(010)-oriented As1 In5 P2 Sb2 surface in Cm, No. 8, 4.4 Å thick film
functional: PBE+D3(BJ)
remark: doubtful: it includes the strain energy of another functional's geometry
surface energy: 0.57 J/m²

Ti3CN2 in Immm, (001) surface, 13.5 Å film
functional: WC
remark: doubtful: it includes the strain energy of another functional's geometry
surface energy: 3.03 J/m²

(001)-oriented Ge5 Si1 Ta3 surface in C2, No. 5, 6.8 Å thick film
functional: DFT (PBE)
surface energy: 1.71 J/m²

Li-Lu-In compound Li2LuIn in Fm-3m, No. 225, (110) surface plane, 4.8 Å thick film
functional: SevenNet-l3i5 (machine-learned potential)
surface energy: 0.51 J/m²

orthorhombic PtSi in Pnma, (100) surface, 14.0 Å film
functional: DFT (PBEsol)
surface energy: 1.74 J/m²

La2O2Se in P-3m1, (11-20) surface, 6.1 Å film
functional: DFT (PBEsol)
surface energy: 0.89 J/m²

(100)-oriented Co2 Ge1 Si1 surface in P21, No. 4, 9.1 Å thick film
functional: PET-OMat-S (machine-learned potential)
surface energy: 1.41 J/m²

(100)-oriented β-InGaO3 surface, 12.7 Å thick film
functional: DFT (PBE)
remark: doubtful: it includes the strain energy of another functional's geometry
surface energy: 0.36 J/m²

(11-20)-oriented Ge1 Se1 Sn2 Te2 surface in P3m1, No. 156, 6.4 Å thick film
functional: revTPSS
remark: doubtful: it includes the strain energy of another functional's geometry
surface energy: 0.36 J/m²

(0001)-oriented C40 niobium disilicide surface, 10.9 Å thick film
functional: PET-OMat-S (machine-learned potential)
surface energy: 1.87 J/m²

CoNi2Si6 (cobalt nickel silicide) in Immm, No. 71, (100) surface plane, 5.7 Å thick film
functional: DFT (PBEsol)
surface energy: 1.76 J/m²

(001)-oriented rock salt indium(III) phosphide surface, 13.6 Å thick film
functional: DFT (PBEsol)
surface energy: 0.51 J/m²
lab value: InP (F-43m): surface energy 0.86 J/m² ((110) face, fracture surface energy)

Cu-Ni compound CuNi in P4/mmm, No. 123, (110) surface plane, 5.3 Å thick film
functional: DFT (PBEsol)
surface energy: 2.28 J/m²

TiNiSi2 in Pmmn, (001) surface, 14.5 Å film
functional: DFT (PBEsol)
surface energy: 1.38 J/m²

Ru-Rh compound Ru2Rh in C2/c, No. 15, (001) surface plane, 4.2 Å thick film
functional: PET-MAD-S 1.6 (machine-learned potential)
surface energy: 2.58 J/m²

VNbS4 (vanadium niobium sulfide) in Cmmm, No. 65, (010) surface plane, 4.1 Å thick film
functional: DFT (PBEsol)
surface energy: 0.74 J/m²

ε-Ti2N in P42/mnm, (100) surface, 7.4 Å film
functional: WC
remark: doubtful: it includes the strain energy of another functional's geometry
surface energy: 3.21 J/m²

In5N2P2As in I-4m2, (100) surface, 7.9 Å film
functional: DFT-LDA
remark: doubtful: it includes the strain energy of another functional's geometry
surface energy: 0.76 J/m²

(001)-oriented bcc iron surface in Im-3m, No. 229, 9.8 Å thick film
functional: DFT (PBEsol)
surface energy: 3.01 J/m²
lab value: Fe (Im-3m): mean surface energy 2 J/m²

(110)-oriented fluorite-type strontium chloride surface in Fm-3m, No. 225, 7.3 Å thick film
functional: DFT (PBE)
remark: doubtful: it includes the strain energy of another functional's geometry
surface energy: 0.28 J/m²

Ru-Ir compound RuIr in P4/mmm, No. 123, (110) surface plane, 7.6 Å thick film
functional: DFT (PBE)
remark: doubtful: it includes the strain energy of another functional's geometry
surface energy: 3.11 J/m²

Pt2Bi3Sb (platinum bismuth antimonide) in R-3, No. 148, (0001) surface plane, 11.9 Å thick film
functional: DFT (PBEsol)
surface energy: 1.04 J/m²

(110)-oriented α-copper indium diselenide surface, 6.1 Å thick film
functional: DFT (PBEsol)
surface energy: 0.39 J/m²

In2GaAs3 in P3m1, (11-20) surface, 4.2 Å film
functional: DFT (PBEsol)
surface energy: 0.46 J/m²